DFT results

- AuInNi$_{2}$Sn$_{2}$ (P-4m2, no. 115): HISS calculated band gap 0.00 eV
- VMoNbS6 (Cm), -2% biaxial strain in the (001) plane: HSE06+D3(BJ) calculated band gap 0.00 eV